Computed values

1. ZrHfTiO [Immm]: GGA-PBEsol longitudinal acoustic velocity (polycrystalline average) 5.438 km/s, v<sub>t</sub> (polycrystal) 3.094 km/s, θ<sub>D</sub>^el 409.4 K
2. LaCu<sub>2</sub>Zn<sub>2</sub> [I4/mmm], +3% biaxial strain in the (110) plane, other dimensions held: GGA-PBEsol lowest zone-centre optic mode frequency (negative when imaginary) 84.83 cm⁻¹